MS2 run on Ta2NbC3 [Immm] finished: density of states within about 0.2 eV of the Fermi energy = 0.312 states/eV per atom
rVV10 run on ordered W0.5Mo0.5O3 [Pmn2_1], two-dimensional (2D) nanosheet, N = 2 layers finished: conduction band minimum below the vacuum level = 7.55 eV